Computed values

crystal  space group  case  theory  result
ordered Ga<sub>0.75</sub>Al<sub>0.25</sub>P  Amm2, no. 38  -0.75% equibiaxial strain in (001)  DFT (PBEsol)  calculated band gap 1.4 eV
calcium manganese vanadium oxide Ca<sub>3</sub>MnVO<sub>6</sub>  R-3c, no. 167  -  PBE+U  lattice constant a 9.348 Å; lattice constant c 10.80 Å
delta-molybdenum mononitride  P6<sub>3</sub>mc, no. 186  -2% equibiaxial strain in (0001)  DFT (PBEsol)  strain normal to the (0001) plane 1.206 %
Co-Ni-Al compound CoNiAl  P3m1, no. 156  -  DFT (PBEsol)  net moment 0.4 μB per atom